Calculated properties

* cubic Rb₂MnSnBr₆ (Fm-3m): r2SCAN+U+rVV10 mean Rb Bader volume 32.6 Å^3, mean Mn Bader volume 11.9 Å^3, mean Sn Bader volume 21.5 Å^3, mean Br Bader volume 40.3 Å^3
* rhombohedral MgMn₂(BO₃)₂ (R-3): r2SCAN+U mean Mg Bader volume 4.7 Å^3, mean Mn Bader volume 10.0 Å^3, mean B Bader volume 1.5 Å^3, mean O Bader volume 13.3 Å^3
* rhombohedral MnNpBr₆ (R-3): r2SCAN+U mean Mn Bader volume 12.5 Å^3, mean Np Bader volume 19.8 Å^3, mean Br Bader volume 36.6 Å^3
* KV(SO4)2 (C2/m): r2SCAN+U mean K Bader volume 20.1 Å^3, mean V Bader volume 7.9 Å^3, mean S Bader volume 3.5 Å^3, mean O Bader volume 15.6 Å^3
* orthorhombic Ca₅LaAg₆ (Cmmm): DFT-r2SCAN mean Ca Bader volume 15.2 Å^3, mean La Bader volume 24.7 Å^3, mean Ag Bader volume 34.2 Å^3
* Sn2SiSe4 (P21/m): r2SCAN+rVV10 mean Sn Bader volume 25.8 Å^3, mean Si Bader volume 7.8 Å^3, mean Se Bader volume 32.6 Å^3
* tetragonal TiPt₁₄Cu (P4/mmm): DFT-r2SCAN mean Ti Bader volume 8.5 Å^3, mean Pt Bader volume 15.9 Å^3, mean Cu Bader volume 9.9 Å^3
* triclinic Bi₃₄Ir₃Br₃₇ (P1): r2SCAN+rVV10 mean Bi Bader volume 30.3 Å^3, mean Ir Bader volume 24.7 Å^3, mean Br Bader volume 35.5 Å^3
* tetragonal Ti₅IrGa₂ (I4/mmm): DFT-r2SCAN mean Ti Bader volume 11.5 Å^3, mean Ir Bader volume 26.8 Å^3, mean Ga Bader volume 19.7 Å^3
* monoclinic K₃Tl₃RuO₈ (C2/m): DFT-r2SCAN mean K Bader volume 18.6 Å^3, mean Tl Bader volume 17.9 Å^3, mean Ru Bader volume 10.6 Å^3, mean O Bader volume 14.3 Å^3
* monoclinic C₁₀H₁₈O₆ (P2₁/c): r2SCAN+rVV10 mean C Bader volume 6.6 Å^3, mean H Bader volume 4.8 Å^3, mean O Bader volume 15.6 Å^3
* rhombohedral VGa₁₂Al₆ (R-3): DFT-r2SCAN mean V Bader volume 12.8 Å^3, mean Ga Bader volume 20.5 Å^3, mean Al Bader volume 12.8 Å^3